Computed values

1. TaLiO2 (P63/mmc): PET-OMat-S+D3(BJ) (machine-learned potential) single-crystal elastic constant C44 54.48 GPa, ω_max(Γ) of the simulation cell 674.1 cm^-1, Poisson's ratio (Hill) 0.233, longitudinal wave velocity of the polycrystalline aggregate 5.497 km/s, speed of sound (shear waves, polycrystal) 3.242 km/s, Debye temperature (elastic) 507.7 K
2. GaIn3P2Sb2 (R3m): SevenNet-0 (machine-learned potential) single-crystal elastic constant C44 14.22 GPa, Poisson's ratio (Hill) 0.332, estimated Vickers hardness (empirical correlation) 2.410 GPa, longitudinal wave velocity of the polycrystalline aggregate 3.546 km/s, speed of sound (shear waves, polycrystal) 1.779 km/s, Debye temperature (elastic) 192.0 K